Simulation summary

crystal	space group	system	theory	calculated E_g [eV]
AuAgSn3	C2	+1.2% shear strain between [001] and [010]	r²SCAN+rVV10	0.0
TaNb2SbO10	Pm	-	vdW-DF-C09	0.8
SnGeC2	Cm	+1% biaxial strain in the (001) plane	r2SCAN	2.0
ordered PbS0.375Se0.625	Pm	-	rev-vdW-DF2	0.3